Simulation summary

r2SCAN+rVV10 predicts that a surface Hf atom (bonded to 5 O and N, and to O of the adsorbate; 1.2 Å below the adsorbate-free surface's top heavy atom) beside adsorbed atomic O on amino-functionalized (001) facet of monoclinic-phase HfO<sub>2</sub>, carrying 3.8 NH<sub>2</sub> bridges and 3.8 OH bridges per nm² (surface concentration Γ = 0.95 nm⁻²) (remark: the surface is metastable, as it has a lower form; at best metastable, as a reacted form is lower; a bond of the surface opens) has a shortest bond length Hf-O of 2.02 Å, a longest bond length Hf-O of 2.30 Å, a bond length Hf-N of 2.24 Å and a bond length Hf-O (to the adsorbate) of 2.07 Å. r2SCAN+rVV10 gives a Hf atom (bonded to 4 O, and to Mo of the surface) of intact adsorbed Hf(OEt)4 on bare (110)-oriented molybdenum surface (surface concentration Γ = 0.65 nm⁻²) a shortest bond length Hf-O of 1.92 Å, a longest bond length Hf-O of 2.14 Å, a bond length Hf-Mo (to the surface) of 2.79 Å and a height above the adsorbate-free surface's top heavy atom of 2.4 Å.